{"compound": "bare, unpassivated (-111) surface of the monoclinic polymorph of HfO2", "system": "surface Hf atom (bonded to 6 O, and to F of the adsorbate; 1.2 Å below the adsorbate-free surface's top heavy atom) beside intact adsorbed SF6, surface coverage 0.76 nm⁻²", "method": "PBEsol ΔSCF on r²SCAN+rVV10 geometries", "remark": "its lab check passed, but had no case like this; its calibration, in a metal, may not carry over; less sure for a transition metal in a compound", "core-level Hf 4f7/2 binding energy (from the vacuum level of the adsorbate-free surface, calibrated to one measured line) [eV]": 21.52}